When Sr3Cu2Ga7 in C2/m is calculated with hybrid DFT (HSE06), the density of states N(E) averaged over approximately E_F ± 0.4 eV is 0.334 states/eV per atom.

We ran r²SCAN+rVV10 on a neutral Co-on-P antisite in CoPTe in Pmn21 (24-atom cell) (remark: doubtful: the average over energy may be far from the value at the Fermi level itself, and can even change the other way) and found that its density of states N(E) averaged over approximately E_F ± 0.4 eV is 0.252 states/eV per atom.